## TlPb6MnFeSi6O21 [R-3]
r2SCAN results
B0: 51 GPa

## Li2PdSi [P63/mmc]
r2SCAN results
B0: 53 GPa

## NaPtIr2O6 [Cmmm]
PBEsol results
B0: 203 GPa

## Th3V4O16 [P21]
r2SCAN results
B0: 106 GPa